Computed values

We ran r²SCAN + SOC on holes in talc (Mg₃Si₄O₁₀(OH)₂) [P-1] (remark: The holes are so heavy that they may hop rather than move in bands, which the calculation assumes) and found that its S (300 K, doping 1e+18 cm⁻³) is 765 μV/K, its S (300 K, doping 1e+19 cm⁻³) is 567 μV/K, its S (300 K, doping 1e+20 cm⁻³) is 371 μV/K and its S (300 K, doping 1e+21 cm⁻³) is 186 μV/K.